At the r2SCAN+rVV10 level, the band of the O-H stretch of weakly hydrogen-bonded OH bonded to Si (one mode per cell) at the reacting site before the step O-HfCl3* + tBuOH → O-HfCl2(OtBu)* + HCl (earlier: HfCl4 binds at O-H and loses Cl as HCl) on alpha-cristobalite SiO2 (101) surface carrying 4.9 × 10¹⁴ single silanols/cm² (computational cell 1.6 nm² in area) shows a ⟨d⟩ of the stretching bonds of 0.963 Å, a Cartesian interatomic force constant along the bond of 49.5 eV/Å² and a H···O H-bond distance of 2.48 Å.